First-principles data

ωB97M-V//r2SCAN+rVV10 predicts that AlMe2Cl/Si(111):F with one F on every top Si atom (coverage 0.87 per nm², reacted: AlC2H6FCl (with F from the surface, on Si)) (remark: not checked against measurements; an idealized termination; counts from the monomer, though the vapour can be largely dimers; other products may be lower) has a ΔE$_{ads}$, reactive, from the gas phase (exothermic < 0) of -0.80 eV. r2SCAN+rVV10 predicts that ZrCp(NMe2)3 adsorbed on bare α-Al2O3(0001) (coverage 0.73 per nm², reacted: split into ZrC6H18N3 (on Al and O) and C5H5 (on Al), 5 Zr-C bonds opened) (remark: not checked against measurements; other products may be lower) has a ΔE$_{ads}$, reactive, from the gas phase (exothermic < 0) of -5.58 eV. rev-vdW-DF2//r2SCAN+rVV10 predicts that Hf(NEt2)4 adsorbed on dried amorphous SiO2, with strained, exposed Si and 1.4 free OH per nm² (coverage 0.34 per nm², reacted: HfC16H41N4 (with H from the surface, on O)) (remark: the same calculation in r2SCAN+rVV10 missed its lab check; one small patch, and a learned potential made the glass; the surface is metastable, as it has a lower form; other products may be lower) has a ΔE$_{ads}$, reactive, from the gas phase (exothermic < 0) of -2.25 eV. vdW-DF2 gives Ru(0001) with adsorbed ClF$_{3}$ and no other surface species or termination layer (coverage 0.99 per nm², reacted: split into Cl (on Ru) and 3 × F (on Ru), 3 Cl-F bonds opened) (remark: the same calculation in r2SCAN+rVV10 missed its lab check) a ΔE$_{ads}$, reactive, from the gas phase (exothermic < 0) of -9.45 eV. r2SCAN+rVV10 gives Ir(111) with adsorbed PCl$_{3}$ and no other surface species or termination layer (coverage 0.98 per nm², reacted: split into PCl (on Ir) and 2 × Cl (on Ir), 2 P-Cl bonds opened) (remark: this method missed its lab check; other products may be lower) a ΔE$_{ads}$, reactive, from the gas phase (exothermic < 0) of -4.29 eV. ωB97M-V//r2SCAN+rVV10 predicts that XeF2 adsorbed on bare monoclinic HfO2(-111) (coverage 0.76 per nm², reacted: split into Xe (on Hf) and 2 × F (on Hf), 2 Xe-F bonds opened) (remark: not checked against measurements; other products may be lower) has a ΔE$_{ads}$, reactive, from the gas phase (exothermic < 0) of -3.06 eV. rev-vdW-DF2 predicts that Cl$_{2}$ adsorbed on TiN(111) with a full monolayer of NH at the next N lattice sites (coverage 1.08 per nm², reacted: split into 2 × Cl (on Ti), 1 Cl-Cl bond opened) (remark: not checked against measurements; an idealized termination) has a ΔE$_{ads}$, reactive, from the gas phase (exothermic < 0) of -2.82 eV. ωB97M-V//r2SCAN+rVV10 gives acetic acid adsorbed on hydroxylated bixbyite Y2O3(111), with 3.1 bridging OH per nm² (coverage 0.52 per nm², reacted: split into C2H3O2 (on Y) and H (on O), 1 O-H bond opened) (remark: not checked against measurements; other products may be lower) a ΔE$_{ads}$, reactive, from the gas phase (exothermic < 0) of -2.82 eV.